Calculated properties

monoclinic BiCdS2Br (space group C2/m, No. 12), sulfur antisite on the bromine site, in the growth that favours it most by r²SCAN with HSE06 band edges → energy of formation for net charge +3 with the electron chemical potential at the VBM -1.04 eV, energy of formation for net charge +1 with the electron chemical potential at the VBM 0.73 eV, energy of formation for net charge -1 with the electron chemical potential at the VBM 2.03 eV
orthorhombic Rb2Pd3Se4 (space group Fddd, No. 70), rubidium self-interstitial, in the growth that favours it most by r²SCAN+rVV10 with HSE06 band edges (remark: further charges may be stable) → energy of formation for net charge +1 with the electron chemical potential at the VBM 1.62 eV
hexagonal Sr3(BO3)P (space group P63/mmc, No. 194), lanthanum-on-strontium substitution, site 2b at 0 0 0.25, in the growth that favours it most by r²SCAN with HSE06 band edges (remark: further charges may be stable) → energy of formation for net charge +1 with the electron chemical potential at the VBM -1.44 eV
tetragonal GeS2 (germanium disulfide) (space group I-42d, No. 122), germanium self-interstitial, in the growth that favours it most by r²SCAN with HSE06 band edges → energy of formation for net charge -2 with the electron chemical potential at the VBM 7.42 eV
indium vanadate-V, vanadium vacancy, in the growth that favours it most by r²SCAN with HSE06 band edges (remark: further charges may be stable) → energy of formation for net charge -3 with the electron chemical potential at the VBM 13.43 eV, energy of formation for net charge -4 with the electron chemical potential at the VBM 15.69 eV, energy of formation for net charge -5 with the electron chemical potential at the VBM 17.90 eV
sanbornite (barium disilicate), nitrogen-on-oxygen substitution, site 4c at 0.34 0.25 0.04, in the growth that favours it most by r²SCAN with HSE06 band edges (remark: further charges may be stable) → energy of formation for net charge 0 with the electron chemical potential at the VBM 2.52 eV, energy of formation for net charge -1 with the electron chemical potential at the VBM 5.11 eV
orthorhombic ZnGaON (space group Pca21, No. 29), carbon-on-nitrogen substitution, in equilibrium with the phases into which the crystal would decompose by r²SCAN with HSE06 band edges → energy of formation for net charge +1 with the electron chemical potential at the VBM 2.37 eV, energy of formation for net charge 0 with the electron chemical potential at the VBM 3.01 eV, energy of formation for net charge -1 with the electron chemical potential at the VBM 4.44 eV
tetragonal LiTlS (space group P4/nmm, No. 129), thallium vacancy, in the growth that favours it most by r²SCAN+rVV10 with HSE06 band edges → energy of formation for net charge 0 with the electron chemical potential at the VBM 1.27 eV, energy of formation for net charge -1 with the electron chemical potential at the VBM 1.28 eV
triclinic C12H10Dy2O16 (space group P-1, No. 2), oxygen vacancy, site 2i at 0.02 0.82 0.51, in equilibrium with the phases into which the crystal would decompose by r²SCAN+rVV10 with HSE06 band edges → energy of formation for net charge +2 with the electron chemical potential at the VBM -2.53 eV, energy of formation for net charge +1 with the electron chemical potential at the VBM 0.40 eV, energy of formation for net charge 0 with the electron chemical potential at the VBM 1.54 eV
monoclinic AgCdInS3 (space group Cm, No. 8), lithium-on-cadmium substitution, in the growth that favours it most by r²SCAN+rVV10 with HSE06 band edges (remark: further charges may be stable) → energy of formation for net charge -1 with the electron chemical potential at the VBM 0.93 eV
tetragonal ordered Mg0.5Zn0.5S (space group P-4m2, No. 115), sulfur antisite on the zinc site, in the growth that favours it most by r²SCAN with HSE06 band edges → energy of formation for net charge +3 with the electron chemical potential at the VBM 1.23 eV, energy of formation for net charge +2 with the electron chemical potential at the VBM 0.88 eV, energy of formation for net charge +1 with the electron chemical potential at the VBM 1.28 eV, energy of formation for net charge 0 with the electron chemical potential at the VBM 2.18 eV, energy of formation for net charge -1 with the electron chemical potential at the VBM 4.37 eV, energy of formation for net charge -2 with the electron chemical potential at the VBM 6.65 eV
tetragonal ordered ZnSe0.2S0.8 (space group I-4m2, No. 119), zinc vacancy, site 4e at 0 0 0.2, in the growth that favours it most by r²SCAN with HSE06 band edges (remark: further charges may be stable) → energy of formation for net charge +4 with the electron chemical potential at the VBM 2.35 eV, energy of formation for net charge +3 with the electron chemical potential at the VBM 1.78 eV, energy of formation for net charge +2 with the electron chemical potential at the VBM 1.60 eV, energy of formation for net charge 0 with the electron chemical potential at the VBM 2.35 eV, energy of formation for net charge -1 with the electron chemical potential at the VBM 2.83 eV, energy of formation for net charge -2 with the electron chemical potential at the VBM 4.18 eV
3C-silicon carbide, arsenic-on-silicon substitution, in the growth that favours it most by r²SCAN with HSE06 band edges (remark: further charges may be stable) → energy of formation for net charge +1 with the electron chemical potential at the VBM 0.05 eV, energy of formation for net charge 0 with the electron chemical potential at the VBM 2.24 eV
Cu2MgGeTe4 (space group I-42m), Ge on Mg's site, in the growth that favours it most by r²SCAN+rVV10 with HSE06 band edges (remark: further charges may be stable) → energy of formation for net charge +2 with the electron chemical potential at the VBM 0.20 eV, energy of formation for net charge +1 with the electron chemical potential at the VBM 0.32 eV, energy of formation for net charge 0 with the electron chemical potential at the VBM 0.71 eV
CaO2 (space group C2/c), interstitial H, in equilibrium with the phases into which the crystal would decompose by r²SCAN with HSE06 band edges (remark: further charges may be stable) → energy of formation for net charge +1 with the electron chemical potential at the VBM 1.22 eV, energy of formation for net charge 0 with the electron chemical potential at the VBM 1.08 eV, energy of formation for net charge -1 with the electron chemical potential at the VBM 2.67 eV
monoclinic ZnTi(BO3)2 (space group P21/c, No. 14), nitrogen-on-oxygen substitution, site 4e at 0.48 0.54 0.76, in the growth that favours it most by r²SCAN with HSE06 band edges → energy of formation for net charge +1 with the electron chemical potential at the VBM 1.51 eV, energy of formation for net charge 0 with the electron chemical potential at the VBM 2.80 eV, energy of formation for net charge -1 with the electron chemical potential at the VBM 4.86 eV
sulvanite-type copper tantalum sulfide (space group P-43m, No. 215), hydrogen at an interstitial site, in the growth that favours it most by r²SCAN with HSE06 band edges → energy of formation for net charge +1 with the electron chemical potential at the VBM 0.77 eV, energy of formation for net charge 0 with the electron chemical potential at the VBM 2.19 eV, energy of formation for net charge -1 with the electron chemical potential at the VBM 3.96 eV
cubic barium yttrium tantalate, tantalum vacancy, in the growth that favours it most by r²SCAN with HSE06 band edges (remark: The perfect crystal gains by a distortion that a defect or a carrier set off in another calculation, so it is probably unstable at 0 K, and these numbers are for the undistorted form) → energy of formation for net charge +3 with the electron chemical potential at the VBM 2.38 eV, energy of formation for net charge +2 with the electron chemical potential at the VBM 3.63 eV, energy of formation for net charge +1 with the electron chemical potential at the VBM 5.24 eV, energy of formation for net charge 0 with the electron chemical potential at the VBM 6.75 eV, energy of formation for net charge -1 with the electron chemical potential at the VBM 8.16 eV, energy of formation for net charge -2 with the electron chemical potential at the VBM 10.43 eV
two-layer pseudowollastonite (calcium metasilicate), oxygen vacancy, site 8f at 0.23 0.4 0.39, in the growth that favours it most by r²SCAN with HSE06 band edges (remark: further charges may be stable) → energy of formation for net charge +1 with the electron chemical potential at the VBM -1.98 eV, energy of formation for net charge 0 with the electron chemical potential at the VBM 1.07 eV
orthorhombic BaCuScTe2Se (space group Cmcm, No. 63), dysprosium-on-copper substitution, in the growth that favours it most by r²SCAN+rVV10 with HSE06 band edges (remark: further charges may be stable) → energy of formation for net charge +2 with the electron chemical potential at the VBM 1.42 eV, energy of formation for net charge +1 with the electron chemical potential at the VBM 2.37 eV, energy of formation for net charge 0 with the electron chemical potential at the VBM 3.36 eV
AgInW2O8 (space group P2/c), Ni on In's site, in the growth that favours it most by r²SCAN with HSE06 band edges → energy of formation for net charge -1 with the electron chemical potential at the VBM 2.19 eV, energy of formation for net charge -3 with the electron chemical potential at the VBM 9.76 eV
2H-molybdenum disulphide (space group P63/mmc, No. 194), nickel-on-molybdenum substitution, in the growth that favours it most by r²SCAN+rVV10 with HSE06 band edges → energy of formation for net charge -4 with the electron chemical potential at the VBM 8.26 eV
α-yttrium fluorosulfide (space group P4/nmm, No. 129), zirconium-on-yttrium substitution, in the growth that favours it most by r²SCAN with HSE06 band edges (remark: further charges may be stable) → energy of formation for net charge +1 with the electron chemical potential at the VBM -1.17 eV, energy of formation for net charge 0 with the electron chemical potential at the VBM 1.00 eV
SrAg2SiS4 (space group I222), Si vacancy, in the growth that favours it most by r²SCAN with HSE06 band edges → energy of formation for net charge +2 with the electron chemical potential at the VBM 2.38 eV, energy of formation for net charge +1 with the electron chemical potential at the VBM 2.16 eV, energy of formation for net charge 0 with the electron chemical potential at the VBM 1.94 eV, energy of formation for net charge -2 with the electron chemical potential at the VBM 2.59 eV, energy of formation for net charge -3 with the electron chemical potential at the VBM 4.08 eV, energy of formation for net charge -4 with the electron chemical potential at the VBM 4.61 eV
tetragonal ordered CaMgGe0.5Si0.5 (space group P4mm, No. 99), calcium vacancy, site 1a at 0 0 0, in the growth that favours it most by r²SCAN with HSE06 band edges → energy of formation for net charge 0 with the electron chemical potential at the VBM 1.48 eV, energy of formation for net charge -1 with the electron chemical potential at the VBM 1.49 eV, energy of formation for net charge -2 with the electron chemical potential at the VBM 1.54 eV
Mg4Te3S (space group Pmn21), F on Te's site, site 2a at 0 0.16 0.61, in the growth that favours it most by r²SCAN+rVV10 with HSE06 band edges → energy of formation for net charge +1 with the electron chemical potential at the VBM -0.23 eV, energy of formation for net charge 0 with the electron chemical potential at the VBM 2.18 eV, energy of formation for net charge -1 with the electron chemical potential at the VBM 4.66 eV, energy of formation for net charge -2 with the electron chemical potential at the VBM 8.58 eV
monoclinic Na3Tm2InSe6 (space group C2/m, No. 12), nitrogen-on-selenium substitution, site 4i at 0.25 0 0.73, in the growth that favours it most by r²SCAN+rVV10 with HSE06 band edges → energy of formation for net charge +1 with the electron chemical potential at the VBM 2.78 eV, energy of formation for net charge 0 with the electron chemical potential at the VBM 2.98 eV, energy of formation for net charge -1 with the electron chemical potential at the VBM 3.42 eV
Zn3BeTe4 (space group I-42m), Pm on Zn's site, site 2a at 0 0 0, in the growth that favours it most by r²SCAN+rVV10 with HSE06 band edges → energy of formation for net charge +1 with the electron chemical potential at the VBM 0.97 eV, energy of formation for net charge 0 with the electron chemical potential at the VBM 2.87 eV, energy of formation for net charge -1 with the electron chemical potential at the VBM 5.07 eV, energy of formation for net charge -2 with the electron chemical potential at the VBM 7.76 eV, energy of formation for net charge -3 with the electron chemical potential at the VBM 11.09 eV